compound, case, functional, remark, Ea relative to separately adsorbed reactants [eV]
cyclo[C(CHCH3)CCHCHCH](ads) + O(ads) → cyclo[C(CHCH2)CCHCHCH](ads) + OH(ads) on Ru(10-15), -, RPBE//rev-vdW-DF2, -, 1.05
Cl transfer from ScCp2Cl* to AlCl3* to form ScCp2* and AlCl4* on Al/Sc-terminated Al3Sc(111), -, r²SCAN+rVV10//rev-vdW-DF2, the same calculation in rev-vdW-DF2 missed its lab check; further bonds break past the saddle; the top lies below the separated reactants or products, 0.53
migration of one CH3CH(CH2)CH3 group from surface-bound Al(CH3CH(CH2)CH3)3I to surface-bound TaI4 to produce Al(CH3CH(CH2)CH3)2I* and Ta(CH3CH(CH2)CH3)I4* on the Al-terminated Al3Ta(110) slab, -, RPBE//rev-vdW-DF2, "a lower path, on which other bonds change too, may exist; further bonds break past the saddle", 2.91
reaction Ir(acac)* + H* → Ir* + Hacac* on Si-terminated IrSi(011) (axes b < a < c), "Hacac: acetylacetone (enol), acac: acetylacetonate", RPBE//rev-vdW-DF2, -, 1.48
the reaction CH3C* + O* → CH2C* + OH* on Rh(211), -, RPBE//rev-vdW-DF2, -, 1.10
reaction Co(iPr-amd)2* + O* → Co(CH3CH(CH2)NC(CH3)NCH(CH3)CH3)(iPr-amd)* + OH* on Co(0001), "iPr-amd: N,N'-diisopropylacetamidinate", r²SCAN+rVV10//rev-vdW-DF2, "the same calculation in rev-vdW-DF2 missed its lab check; its magnetic state may differ from rev-vdW-DF2's; the barrier may be far too high, as the path may not begin at the reactant's lowest pose", 1.91
reaction Ir(hfac)(CO)2* + O* → Ir(CF3C(O)CC(CF3)O)(CO)2* + OH* on Ir(111), hfac: hexafluoroacetylacetonate, r²SCAN+rVV10//rev-vdW-DF2, the same calculation in rev-vdW-DF2 missed its lab check, 1.66
MoO2I2 + Al → MoO2I + AlI reaction with all species adsorbed on Mo(110), -, r²SCAN+rVV10//rev-vdW-DF2, the same calculation in rev-vdW-DF2 missed its lab check, 0.82
the reaction SiCH3* + H* → CH4* + Si* on Si-terminated hexagonal MoSi2(10-11), -, r²SCAN+rVV10//rev-vdW-DF2, the same calculation in rev-vdW-DF2 missed its lab check, 2.31
reaction Rh(acac)(CO)2* + H* → Rh(CO)2* + Hacac* on Al/Rh-terminated RhAl(110), "Hacac: acetylacetone (enol), acac: acetylacetonate", rev-vdW-DF2, "this method missed its lab check; the saddle is only one stage's, and another may be higher; DFT didn't follow the whole path", 1.31
reaction Ni(CH2CHCH2)* + H* → Ni* + CH3CHCH2* on Ni-terminated δ-Ni2Si(100) (axes b < a < c), -, rev-vdW-DF2, "this method missed its lab check; the saddle is only one stage's, and another may be higher; DFT didn't follow the whole path", 0.44
reaction Ti(CH3CH(CH2)CH3)CpCl2* + H* → TiCpCl2* + CH3CH(CH3)CH3* on Al-terminated Al3Ti(110), -, r²SCAN+rVV10//rev-vdW-DF2, the same calculation in rev-vdW-DF2 missed its lab check, 0.78
Al(CH3)3F* + IrF5* → Al(CH3)2F* + Ir(CH3)F5* on IrAl(110) (Al/Ir termination), -, RPBE//rev-vdW-DF2, "probably too high; only an estimate, as no saddle converged", 2.04
the reaction Ta(CH3)3Cl2* + Si* → Ta(CH3)3Cl* + SiCl* on Si-terminated TaSi2(10-12), -, rev-vdW-DF2, "this method missed its lab check; a lower path, on which other bonds change too, may exist", 1.42
H* + NbI2* → HI* + NbI* on Si-terminated NbSi2(10-12), -, r²SCAN+rVV10//rev-vdW-DF2, "the same calculation in rev-vdW-DF2 missed its lab check; the surface itself rearranges; a lower path, on which other bonds change too, may exist", 2.63
surface reaction CoH(PF3)4* + H* ⟶ Co(PF3)4* + H2* on the Al/Co-terminated CoAl(110) slab, -, RPBE//rev-vdW-DF2, "only an estimate, as no saddle converged", 1.08
step Ti(CH3)2Cl2* + H* → Ti(CH3)Cl2* + CH4* on the Al-terminated γ-TiAl(110) surface, -, rev-vdW-DF2, this method missed its lab check, 1.46
H2O + F → HF + OH reaction with all species adsorbed on W(110), -, optB88-vdW//rev-vdW-DF2, the same calculation in rev-vdW-DF2 missed its lab check; a lower minimum lies just before the saddle, 0.49
cyclo[C(O)CCHCHCHCHCHCH](ads) + O(ads) → cyclo[C(O)CCCHCHCHCHCH](ads) + OH(ads) on Cu(111), -, optB88-vdW//rev-vdW-DF2, the same calculation in rev-vdW-DF2 missed its lab check, 1.26
the reaction Ta(NH2)Cl5* + H* → Ta(NH2)Cl4* + HCl* on N-terminated ε-TaN(10-11), -, rev-vdW-DF2, "this method missed its lab check; only an estimate, as no saddle converged; a reactant or product has no intact minimum", 3.53
elementary step MoH2* + H* → MoH* + H2* on β-Mo2N(001) with mixed Mo/N termination, -, r²SCAN+rVV10//rev-vdW-DF2, the same calculation in rev-vdW-DF2 missed its lab check, 0.96